Computed values

DFT-r2SCAN run on Y2CoIr in Fm-3m finished: nearest-neighbour Y–Co distance = 2.95 Å, nearest-neighbour Y–Ir distance = 2.95 Å
DFT-r2SCAN run on ZrMn6Ge6 in Immm finished: nearest-neighbour Mn–Ge distance = 2.49 Å, first-neighbor distance r(Ge–Ge) = 2.60 Å, nearest-neighbour Zr–Ge distance = 2.76 Å
DFT-r2SCAN run on YAg2Zn2 in I4/mmm finished: first-neighbor distance r(Zn–Zn) = 2.42 Å, nearest-neighbour Ag–Zn distance = 2.63 Å, nearest-neighbour Y–Zn distance = 3.15 Å
DFT-r2SCAN run on YPd4Au3 in Pmma finished: nearest-neighbour Pd–Au distance = 2.76 Å, nearest-neighbour Y–Pd distance = 2.89 Å